RPBE-D3//r2SCAN+rVV10 gives MoOCl4 adsorbed on bare Ge(100), with buckled dimers (p(2×2)) (coverage 0.78 per nm², reacted: split into MoOCl3 (on Ge) and Cl (on Ge), 1 Mo-Cl bond opened) (remark: the same calculation in r2SCAN+rVV10 missed its lab check; other products may be lower) a reactive adsorption energy from the gas (negative if exothermic) of -2.75 eV. r2SCAN+rVV10 gives SiMeCl3 adsorbed on bare monoclinic ZrO2(-111) (coverage 0.75 per nm², reacted: split into SiCH3Cl2 (on O and Zr) and Cl (on Zr), 1 Si-Cl bond opened) (remark: not checked against measurements; other products may be lower) a reactive adsorption energy from the gas (negative if exothermic) of -2.95 eV. r2SCAN+rVV10 gives F2 on fluorinated bixbyite In2O3(111) (3.4 bridging F/nm²) (coverage 0.56 per nm², reacted: split into 2 × F (on In), 1 F-F bond opened) (remark: not checked against measurements; other products may be lower) a reactive adsorption energy from the gas (negative if exothermic) of -3.53 eV. RPBE-D3//r2SCAN+rVV10 predicts that CF2 adsorbed on GaN(10-10), with one NH2 on each top Ga and one H on each top N (coverage 1.01 per nm², reacted: CH2NF2 (with NH2 from the surface, on Ga)) (remark: not checked against measurements; other products may be lower) has a reactive adsorption energy from the gas (negative if exothermic) of -2.01 eV.